Calculated properties

ordered Sn$_{0.5}$Si$_{0.5}$O$_2$ [No. 31] was studied in PBEsol, where its cell length a equals 2.963 Å, its unit cell dimension b equals 9.105 Å, its c-axis lattice parameter equals 4.429 Å, its density equals 5.859 g/cm³, its avg. NN distance r$_{NN}$ equals 1.861 Å and its shortest bond length from Sn to its first coordination sphere equals 2.004 Å.

TiReSe$_4$ [No. 187] (at a pressure of 2 GPa) was studied in PBE+D3(BJ), where its near-Fermi-level density of states (DOS, window half-width ≈ 0.2 eV) equals 0.715 states/eV per atom, its spin polarization P close to the Fermi level equals 22.71 % and its maximum local spin moment equals 0.247 Bohr magnetons.

Within PET-MAD-S 1.6 (machine-learned potential), Cd3TeO6 [P21/c] (+2% biaxial strain in the (001) plane) is found to have a strain energy of 6.533 meV atom⁻¹ and an average in-plane stress (tensile positive) of 4.076 GPa.

Within PBE0@PBE, a sheet of AlN is found to have a computed minimum direct energy gap of 5.600 eV.

Ga$_2$AlNSb$_2$ [No. 119] ((110)-plane biaxial strain: +2%, cell clamped out of plane) was studied in PBE, where its near-Fermi-level density of states (DOS, window half-width ≈ 0.2 eV) equals 0.354 states/eV per atom, its strain energy equals 7.212 meV atom⁻¹ and its average in-plane stress (tensile positive) equals 2.421 GPa.

BaCu$_2$PI [No. 107] was studied in MS2, where its computed minimum direct energy gap equals 0.765 eV.

Within LDA, SrCaZr$_2$O$_6$ [No. 44] is found to have a softest optical mode frequency at q = 0 (negative if unstable) of -42.98 cm-1, a one-third of the trace of the high-frequency dielectric tensor of 4.667 and an orientationally averaged refractive index in the long-wavelength limit of 2.160.

Within PBE, an isolated sheet of ordered MoS$_{1.5}$Se$_{0.5}$ (using the Sn$_2$S$_3$Se cell parameters) is found to have a computed band gap E$_g$ of 0.0 eV.